isolated O adatom on Cu(110) | r²SCAN+rVV10 | nearest-neighbor Cu distance at the lowest-energy site 1.99 Å | adsorption height at the most stable site, measured from the clean surface's topmost atom 0.61 Å | Bader charge in the ground-state adsorption site -1.09 e | adatom local spin magnetic moment, magnitude, by Hirshfeld analysis at the energetically most favorable site 0.00 μ_B